DFT results

When the oxygen vacancy with 2 neighboring O replaced by 2 N near the interface between amorphous SiO2 and amorphous InGaZnO4 (model 2) (0.5 Å into the amorphous InGaZnO4 from interface 2) is calculated with TASK (remark: one site in one model; a metastable level in HSE06; the defect moves or rebonds away from this site; includes a wider rearrangement of the stack; the same calculation in HSE06 missed its lab check), the thermodynamic transition level ε(-1/-2) relative to the valence band maximum of amorphous InGaZnO4 is 1.01 eV.

We ran TASK on an O vacancy with added NH near the interface of amorphous Al2O3 on amorphous InGaZnO4 (0.7 Å into the amorphous InGaZnO4 from interface 2) (remark: one site in one model; a metastable level in HSE06; the glass itself may hold the carrier; the passivant doesn't stay bonded at the defect; includes a wider rearrangement of the stack; the same calculation in HSE06 missed its lab check) and found that its thermodynamic transition level ε(+2/+1) relative to the valence band maximum of amorphous InGaZnO4 is 0.66 eV.